First-principles data

Ag_Ti in TiSi2(111) (C54 phase, Si-terminated, site depth 1.8 Å), silver atom shifts off its nominal site on relaxing, crystal axes a < b < c / r2SCAN+rVV10 on rescaled rev-vdW-DF2 geometries (remark: the same calculation in rev-vdW-DF2 missed its lab check on pure metals; the clean surface is partly reconstructed) / substitutional energy of Ag at the Ti site (μ_Ag and μ_Ti from the pure solids): 2.57 eV / E_seg (vs. equivalent site 4.7 Å deep, negative when this site is preferred): -1.17 eV
Mg substituting for one Pd atom at a depth of 1.9 Å in Pd(100) / rev-vdW-DF2 (remark: this method missed its lab check on pure metals) / substitutional energy of Mg at the Pd site (μ_Mg and μ_Pd from the pure solids): -2.26 eV / E_seg (vs. equivalent site 3.9 Å deep, negative when this site is preferred): -0.12 eV
As in place of one Rh atom 4.5 Å below the stepped Rh(211) surface / r2SCAN+rVV10 on rescaled rev-vdW-DF2 geometries (remark: the same calculation in rev-vdW-DF2 missed its lab check on pure metals; the slab may have a lower magnetic state) / substitutional incorporation energy (As source: gaseous AsH3 minus 3/2 H2, Rh sink: crystalline Rh): -0.63 eV
stepped Ir(211) slab with one In-for-Ir substitution in its topmost atomic plane / rev-vdW-DF2 (remark: this method missed its lab check on pure metals) / substitutional incorporation energy (In source: gaseous InH3 minus 3/2 H2, Ir sink: crystalline Ir): -4.10 eV / E_seg (vs. equivalent site 4.6 Å deep, negative when this site is preferred): -2.83 eV
chlorine incorporated at one Si lattice site 1.9 Å beneath the TaSi2(10-12) surface (Si-terminated), structural relaxation displaces chlorine from the site / BEEF-vdW on rescaled rev-vdW-DF2 geometries (remark: the same calculation in rev-vdW-DF2 missed its lab check on pure metals; a host atom moved far off its site; metastable, as a structure with a displaced host atom lies lower) / formation energy of substitutional Cl on the Si site relative to HCl(g) − 1/2 H2(g) and Si(s): 2.04 eV / E_seg (vs. equivalent site 4.2 Å deep, negative when this site is preferred): -1.59 eV
Sn in place of one W atom 2.2 Å below the W(110) surface / r2SCAN+rVV10 on rescaled rev-vdW-DF2 geometries (remark: the same calculation in rev-vdW-DF2 missed its lab check on pure metals) / substitution energy referenced to solid α-Sn and solid W: 1.95 eV / E_seg (vs. equivalent site 4.4 Å deep, negative when this site is preferred): 0.19 eV
Mg substituting for one Cu atom at a depth of 2.1 Å in Cu(111) / rev-vdW-DF2 (remark: this method missed its lab check on pure metals) / substitutional energy of Mg at the Cu site (μ_Mg and μ_Cu from the pure solids): -0.14 eV / E_seg (vs. equivalent site 4.1 Å deep, negative when this site is preferred): -0.05 eV
iridium incorporated at one Si lattice site 1.5 Å beneath the CoSi2(111) surface (Si-terminated) / rev-vdW-DF2 (remark: this method missed its lab check on pure metals; the thin clean slab is slightly more stable with its upper planes slid) / substitutional energy of Ir at the Si site (μ_Ir and μ_Si from the pure solids): 0.65 eV / E_seg (vs. equivalent site 6.1 Å deep, negative when this site is preferred): 0.29 eV
In in place of one Mo atom 1.4 Å below the Mo(100) surface / rev-vdW-DF2 (remark: this method missed its lab check on pure metals) / substitutional incorporation energy (In source: gaseous InH3 minus 3/2 H2, Mo sink: crystalline Mo): -1.44 eV / E_seg (vs. equivalent site 4.6 Å deep, negative when this site is preferred): -0.72 eV
Si-terminated hexagonal MoSi2(10-11) with one Mo atom 4.6 Å below the surface replaced by Zn / BEEF-vdW on rescaled rev-vdW-DF2 geometries (remark: the same calculation in rev-vdW-DF2 missed its lab check on pure metals) / substitutional energy of Zn at the Mo site (μ_Zn and μ_Mo from the pure solids): 3.46 eV
Sb in place of one Ta atom 1.3 Å below the Al-terminated Al3Ta(110) surface, Sb relaxes off the site / r2SCAN+rVV10 on rescaled rev-vdW-DF2 geometries (remark: the same calculation in rev-vdW-DF2 missed its lab check on pure metals) / substitutional incorporation energy (Sb source: gaseous SbH3 minus 3/2 H2, Ta sink: crystalline Ta): 0.76 eV / E_seg (vs. equivalent site 4.0 Å deep, negative when this site is preferred): -1.33 eV
Cu in place of one Nb atom 4.6 Å below the Nb(110) surface / RPBE on rescaled rev-vdW-DF2 geometries (remark: the same calculation in rev-vdW-DF2 missed its lab check on pure metals) / substitutional energy of Cu at the Nb site (μ_Cu and μ_Nb from the pure solids): 0.38 eV
I-doped ferromagnetic Co(0001) (one Co site substituted, 1.9 Å below the surface) / rev-vdW-DF2 (remark: this method missed its lab check on pure metals) / substitution energy with I referenced to HI(g) − ½ H2(g) and Co to ferromagnetic bulk Co: 3.09 eV / E_seg (vs. equivalent site 4.0 Å deep, negative when this site is preferred): 0.28 eV
P substituting for one Al atom in the top layer of Al/Co-terminated CoAl(110) / r2SCAN+rVV10 on rescaled rev-vdW-DF2 geometries (remark: the same calculation in rev-vdW-DF2 missed its lab check on pure metals; the slab may have a lower magnetic state) / substitutional incorporation energy (P source: gaseous PH3 minus 3/2 H2, Al sink: crystalline Al): -0.74 eV / E_seg (vs. equivalent site 4.1 Å deep, negative when this site is preferred): -1.27 eV
O in place of one Ru atom 0.7 Å below the Ru(10-10) surface, O relaxes off the site / rev-vdW-DF2 (remark: this method missed its lab check on pure metals; metastable, as the impurity lies lower away from the site) / O_Ru defect formation energy with chemical potentials from gas-phase H2O minus H2 for O and the elemental solid for Ru: 1.21 eV / E_seg (vs. equivalent site 4.6 Å deep, negative when this site is preferred): -2.50 eV
substitutional C at the Rh site 2.3 Å below the Al/Rh-terminated RhAl(110) surface, structural relaxation displaces carbon from the site / rev-vdW-DF2 (remark: this method missed its lab check on pure metals; metastable, as the impurity lies over 1 eV lower away from the site) / ΔE for host + CH4(g) → host with C in place of one Rh + 2 H2(g) + Rh(s): 6.15 eV / E_seg (vs. equivalent site 4.3 Å deep, negative when this site is preferred): -0.36 eV
substitutional I at the Sc site 4.9 Å below the Al/Sc-terminated Al3Sc(111) surface / rev-vdW-DF2 (remark: this method missed its lab check on pure metals) / formation energy of substitutional I on the Sc site relative to HI(g) − 1/2 H2(g) and Sc(s): 5.00 eV
substitutional Ni at the Mo site 2.4 Å below the Si-terminated Mo3Si(110) surface / rev-vdW-DF2 (remark: this method missed its lab check on pure metals) / substitution energy relative to bulk Mo and ferromagnetic bulk Ni: 0.66 eV / E_seg (vs. equivalent site 4.1 Å deep, negative when this site is preferred): -0.45 eV
NiSi(010) slab with one P atom substituted at the Ni site 3.3 Å below its Ni/Si-terminated surface, lattice parameters b < a < c / rev-vdW-DF2 (remark: this method missed its lab check on pure metals) / ΔE for host + PH3(g) → host with P replacing one Ni + 3/2 H2(g) + Ni(s, ferromagnetic): 2.44 eV / E_seg (vs. equivalent site 5.0 Å deep, negative when this site is preferred): -0.16 eV
Al/Ru-terminated RuAl(110) with one Ru atom in the outermost plane replaced by F, structural relaxation displaces fluorine from the site / BEEF-vdW on rescaled rev-vdW-DF2 geometries (remark: the same calculation in rev-vdW-DF2 missed its lab check on pure metals) / formation energy of substitutional F on the Ru site relative to HF(g) − 1/2 H2(g) and Ru(s): -0.69 eV / E_seg (vs. equivalent site 4.2 Å deep, negative when this site is preferred): -3.28 eV
substitutional Sb at the Si site 3.0 Å below the Co/Si-terminated CoSi(100) surface / RPBE on rescaled rev-vdW-DF2 geometries (remark: the same calculation in rev-vdW-DF2 missed its lab check on pure metals; the clean slab may be magnetic) / substitutional incorporation energy (Sb source: gaseous SbH3 minus 3/2 H2, Si sink: crystalline Si): 1.51 eV